Calculated properties

compound	case	method	remark	E_seg vs. substitutional solute in bulk Mo (E_seg < 0: segregation favored) [eV]
Au solute at the CSL-matched Mo(110)‖Ru(0001) interface	replacing one Mo atom 1.2 Å from the interface, one solute per 1.05 nm², 15:16 commensurate surface cells, twist angle 24.7°, in-plane strains of 3% and 0.9% in Ru	DFT (r2SCAN)	not checked against measurements; an idealized interface, with no sites tried inside the Ru	-0.52